Simulation summary

Compound; Space group; Case; Functional; Result; observed
VInO₂S₂; Cmmm; -; PET-MAD-S 1.6 (machine-learned potential); lowest ω_opt(Γ) (< 0 if imaginary) -148.6 1/cm; -
GaSe; -; sheet, +1% uniaxial strain along the shortest lattice vector, other dimensions fixed; GGA-PBE; lowest ω_opt(Γ) (< 0 if imaginary) 55.85 1/cm; -
In₂Ba; P4/nmm; -; RPBE; lowest ω_opt(Γ) (< 0 if imaginary) 49.15 1/cm; -
Zr₂SnSiO₈; Cmm2; -; SevenNet-0+D3(BJ) (machine-learned potential); lowest ω_opt(Γ) (< 0 if imaginary) 86.23 1/cm; -
GeBiGaS4; I-4m2; -; PET-MAD-S 1.6 (machine-learned potential); lowest ω_opt(Γ) (< 0 if imaginary) -190.9 1/cm; -
Al₄N₃P; P4̄3m; -; GGA-PBEsol; lowest ω_opt(Γ) (< 0 if imaginary) 236.6 1/cm; -
C11b NbSi₂; I4/mmm; (001) in-plane biaxial strain of +0.5%; DFT-LDA; lowest ω_opt(Γ) (< 0 if imaginary) 260.9 1/cm; -
MoWTe₄; P6̄m2; -; DFT-LDA; lowest ω_opt(Γ) (< 0 if imaginary) 27.75 1/cm; -
LuLaSi₂O₇; C2; -; SevenNet-0 (machine-learned potential); lowest ω_opt(Γ) (< 0 if imaginary) 59.47 1/cm; -
TiZrCa₂O₆; P4/mmm; -; MACE-MPA-0 (machine-learned potential); lowest ω_opt(Γ) (< 0 if imaginary) -201.0 1/cm; -
Cd₅PbS₂Se₄; Cm; -; MACE-MPA-0 (machine-learned potential); lowest ω_opt(Γ) (< 0 if imaginary) 10.96 1/cm; -
CuAl5; P-3m1; -3% uniaxial strain along [0001]; GGA-PBEsol; lowest ω_opt(Γ) (< 0 if imaginary) 30.06 1/cm; -
TiO2; P3221; +1.6% biaxial strain in the (0001) plane; PET-OMAD-S (machine-learned potential); lowest ω_opt(Γ) (< 0 if imaginary) 69.31 1/cm; -
TaTiN2; Imm2; -; optB88-vdW; lowest ω_opt(Γ) (< 0 if imaginary) 220.0 1/cm; -
TaSi2C3; Cm; -; PET-OMat-S (machine-learned potential); lowest ω_opt(Γ) (< 0 if imaginary) -41.85 1/cm; -
Pb5CdSe6; C2/m; -; GFN1-xTB (tight binding); lowest ω_opt(Γ) (< 0 if imaginary) 30.24 1/cm; -
InS; P6₃/mmc; -; r2SCAN+D3(BJ)-ATM; lowest ω_opt(Γ) (< 0 if imaginary) 19.87 1/cm; -
Al₆NbTa; C2/m; -; PET-OMat-S (machine-learned potential); lowest ω_opt(Γ) (< 0 if imaginary) 133.7 1/cm; -
PtCoW₈Si₂; P422; -; SevenNet-0 (machine-learned potential); lowest ω_opt(Γ) (< 0 if imaginary) 59.34 1/cm; -
NbTaC₂; R3̄m; +2.25% axial strain along [0001] at fixed cross-section; GGA-PBEsol; lowest ω_opt(Γ) (< 0 if imaginary) 89.53 1/cm; -
TaScO₄; Pnc2; uniaxial strain ε = -0.8% along [001]; MACE-MPA-0 (machine-learned potential); lowest ω_opt(Γ) (< 0 if imaginary) 124.0 1/cm; -
MnFeCo2Ni4; P-4m2; -; PET-OMat-S (machine-learned potential); lowest ω_opt(Γ) (< 0 if imaginary) 159.0 1/cm; -
Ni₃CuFe₈; P3̄m1; -; EAM (force field); lowest ω_opt(Γ) (< 0 if imaginary) 26.81 1/cm; -
ZrHfSe₄; I4̄m2; uniaxial strain ε = -1.5% along [001]; PET-OMat-S+D3(BJ) (machine-learned potential); lowest ω_opt(Γ) (< 0 if imaginary) 33.19 1/cm; -
1T-PdTe₂; -; (0001) in-plane biaxial strain of -2%; PET-OMAD-S (machine-learned potential); lowest ω_opt(Γ) (< 0 if imaginary) 72.79 1/cm; -
rhombohedral TiBaO₃; -; (0001) in-plane biaxial strain of +2%; GGA-PBE; "lowest ω_opt(Γ) (< 0 if imaginary) 135.5 1/cm; average high-frequency dielectric constant 5.301; orientationally averaged refractive index in the long-wavelength limit 2.302; optical birefringence (extraordinary minus ordinary) -0.190"; "unstrained TiBaO3 (P4mm): electronic permittivity 5.8 (from n squared), size of the birefringence 0.097 (single crystal, at 450 nm); unstrained TiBaO3 (cubic): refractive index 2.42 (at 633 nm, above Curie temperature)"
half-Heusler CoMnTe; -; -; GGA-PBEsol; lowest ω_opt(Γ) (< 0 if imaginary) 185.3 1/cm; -
Al₄PAs₂Sb; Cm; at the lattice parameters of Ga₄PAs₂Sb; GFN1-xTB (tight binding); lowest ω_opt(Γ) (< 0 if imaginary) 40.67 1/cm; -
Al₂GaInN₄; P4̄m2; -; GGA-PBE; lowest ω_opt(Γ) (< 0 if imaginary) 116.5 1/cm; -
Al₂AsSb; P3m1; -; GGA-PBE; lowest ω_opt(Γ) (< 0 if imaginary) 55.84 1/cm; -
Mg₂HgTe₃; P3m1; -; PET-OMat-S (machine-learned potential); lowest ω_opt(Γ) (< 0 if imaginary) 23.62 1/cm; -
MoWN₂; P3̄m1; -; GGA-PBEsol; lowest ω_opt(Γ) (< 0 if imaginary) 141.2 1/cm; -